Formula	Space group	Case	Theory	Result
Rh5Ni4	C2/m	-	PBEsol+DMFT	maximum PM-phase persistent d-shell moment 0.229 μ_B; largest instantaneous d-shell magnetic moment 1.284 μ_B; m*/m_band 1.537
Ti2Ge	I4/mcm	-	PBEsol+DMFT	maximum PM-phase persistent d-shell moment 0.111 μ_B; largest instantaneous d-shell magnetic moment 1.650 μ_B; m*/m_band 1.183
CoAu2CuIn2	P3m1, No. 156	-	PBEsol+DMFT	maximum PM-phase persistent d-shell moment 0.631 μ_B; largest instantaneous d-shell magnetic moment 1.480 μ_B; m*/m_band 1.727
CoRu2Fe	P4/mmm, No. 123	-	PBEsol+DMFT	maximum PM-phase persistent d-shell moment 0.683 μ_B; largest instantaneous d-shell magnetic moment 1.975 μ_B; m*/m_band 1.563
FeCo2Pb	Fm-3m	on the lattice of FeCo2Ga	PBEsol+DMFT	maximum PM-phase persistent d-shell moment 2.429 μ_B; largest instantaneous d-shell magnetic moment 2.638 μ_B
Ti3SbO2	P-3m1, No. 164	-	PBEsol+DMFT	maximum PM-phase persistent d-shell moment 0.316 μ_B; largest instantaneous d-shell magnetic moment 1.622 μ_B; m*/m_band 1.376
NaRuBiSbO6	R3, No. 146	-	PBEsol+DMFT	maximum PM-phase persistent d-shell moment 0.916 μ_B; largest instantaneous d-shell magnetic moment 1.382 μ_B
Fe6Al2SnPb3	Imm2, No. 44	pressure: 9 GPa	PBEsol+DMFT	maximum PM-phase persistent d-shell moment 1.528 μ_B; largest instantaneous d-shell magnetic moment 2.161 μ_B; m*/m_band 3.925
CoPt12Ni3	P4/mmm, No. 123	-	PBEsol+DMFT	maximum PM-phase persistent d-shell moment 1.712 μ_B; largest instantaneous d-shell magnetic moment 1.970 μ_B; m*/m_band 2.283
PdHF6	C2/m	-	PBEsol+DMFT	maximum PM-phase persistent d-shell moment 0.585 μ_B; largest instantaneous d-shell magnetic moment 1.328 μ_B
SrNi4O8	R-3m	-	PBEsol+DMFT	maximum PM-phase persistent d-shell moment 1.747 μ_B; largest instantaneous d-shell magnetic moment 1.822 μ_B
FeCoNi3	R3m, No. 160	-	PBEsol+DMFT	maximum PM-phase persistent d-shell moment 1.975 μ_B; largest instantaneous d-shell magnetic moment 2.464 μ_B